Within rev-vdW-DF2, Lu4O4SeTe (space group P-3m1, trigonal) is found to have a density of 9.45 g/cm³ and an energy above competing phases of 35 meV/atom.

CsLiS3Ti (space group Cmcm, orthorhombic) was studied in r²SCAN+rVV10, where its volume equals 23.6 Å³/atom.